Simulation summary

ordered Li2S0.5Se0.5 (space group P4/mmm, no. 123), neutral Se_i defect, relative to the pure elements, supercell of 48 atoms; r²SCAN; ΔE_f: 1.91 eV